{"compound": "Pt12Si5", "space_group": "I4/m, No. 87", "method": "r2SCAN", "mean atoms-in-molecules (AIM) charge on Pt [e]": -0.63, "mean atoms-in-molecules (AIM) charge on Si [e]": 1.50}
{"compound": "Rh2ZrGa", "space_group": "Fm-3m, No. 225", "method": "r2SCAN", "mean atoms-in-molecules (AIM) charge on Rh [e]": -0.98, "mean atoms-in-molecules (AIM) charge on Zr [e]": 1.70, "mean atoms-in-molecules (AIM) charge on Ga [e]": 0.27}